First-principles data

1. amorphous Al2O3 with 7.2 OH/nm², reaction [C2H5O]* + Mo(NtBu)2(NMe2)2 → NMe2* + [C2H5O]Mo(NtBu)2(NMe2) (Mo(NtBu)2(NMe2)2 = bis(tert-butylimido)bis(dimethylamido)molybdenum) at a full inhibitor layer of ethanol (bound by EtOH + OH* → C2H5O* + H2O; 5.4 per nm²), A = 1.11 nm² per cell: HSE06-D3(BJ)//r²SCAN+rVV10 (remark: not checked against measurements; in the adsorbed product the ligand only bridges to the surface; one patch of a glass that a learned potential made; the slab has a lower form) reaction energy to the adsorbed products, relative to the separated reactants 0.80 eV